Simulation summary

compound  space group  case  functional  surface energy γ [J m-2]
AlBeIr$_2$  Fm-3m  (100) surface  r2SCAN  2.9
YSbS  I4/mmm  (110) surface  r2SCAN+rVV10  0.6
CuBa$_2$O$_2$I  Pmmn  (001) surface  r2SCAN+rVV10  0.2
Cs2Ag3Te2F  C2/m  (10-1) surface  r2SCAN+rVV10  0.3